Computed values

MgCs$_{2}$I$_{3}$Cl in No. 71 / GGA-PBEsol / Voigt–Reuss–Hill shear modulus: 5.67 GPa / isotropic Young's modulus in the Voigt–Reuss–Hill (VRH) scheme: 15.17 GPa / ν (Hill average): 0.338 / longitudinal sound speed in the polycrystalline material: 2.356 km s⁻¹ / shear sound speed (polycrystalline): 1.165 km s⁻¹
Al$_{2}$Ga$_{3}$InSb$_{6}$ in No. 8 / r2SCAN+SOC / formation enthalpy: -0.23 eV/atom
Ti$_{6}$O in No. 162, under uniaxial strain of -2% in the [11$\bar{2}$0] direction / r2SCAN meta-GGA / density of states within about 0.2 eV of the Fermi energy: 0.711 states/eV per atom / strain energy: 3.211 meV atom⁻¹ / σ$_{uniaxial}$ (tensile > 0): -3.220 GPa
Pt$_{2}$TiS$_{2}$Se$_{4}$ in No. 12 / DFT-LDA / density of states within about 0.2 eV of the Fermi energy: 0.355 states/eV per atom
Al$_{2}$GaP$_{2}$As in No. 156, external pressure of 2 GPa / GW (G0W0@HSE06) / calculated energy band gap: 2.22 eV
CuSrLiF$_{6}$ in No. 149 / HSE06 hybrid DFT / maximum atom-resolved spin moment: 1.313 Bohr magnetons
GaLuB$_{2}$O$_{6}$ in No. 148 / OFR2 / hole effective mass (harmonic mean over directions): 1.798 m_0
double perovskite AlLiK$_{2}$H$_{6}$ / GGA-PBEsol / static ε$_{r}$: 9.0